## orthorhombic Al$_{2}$O$_{6}$Te (Pbcn, #60)
DFT (r2SCAN) results
volume: 9.5 Å³/atom